BaAl₁₁ [I4₁/amd]
functional: r²SCAN
volume: 18.9 Å³/atom

La4RhSe3 [Cmmm]
functional: r2SCAN+rVV10
field gradient Vzz (Rh): -16.4 ×10²¹ V/m²
field gradient's asymmetry (Rh): 0.16

Cd₂ZrSnO₆ [R3]
functional: r2SCAN shifted to the HSE06 gap
refractive index at 589 nm (across c): 2.10
refractive index at 589 nm (along c): 2.05

SrLaMg₂ [Fm3̄m]
functional: r²SCAN
mean Bader charge (Sr): 1.16 e
mean Bader charge (La): 0.60 e
mean Bader charge (Mg): -0.88 e

LaI₂F [P6₃/mmc]
functional: r2SCAN+rVV10
elastic constant (C11): 79.2 GPa
elastic constant (C12): 33.0 GPa
elastic constant (C13): 8.2 GPa
elastic constant (C33): 27.1 GPa
elastic constant (C44): 7.0 GPa

Sr₂Rh [Pnma]
functional: r²SCAN
electrons per atom (filled shells, Rh 4d): 9.1
band centre from the Fermi level (filled shells, Rh 4d): -1.36 eV

Mn₃Pd₄Pt [Cmmm]
functional: r²SCAN
nearest neighbours (Mn–Pd): 2.65 Å
nearest neighbours (Mn–Pt): 2.71 Å

TiFeRh₄Zn₂ [P4/mmm]
functional: r²SCAN
nearest neighbours (Fe–Rh): 2.59 Å
nearest neighbours (Rh–Zn): 2.59 Å
nearest neighbours (Ti–Rh): 2.61 Å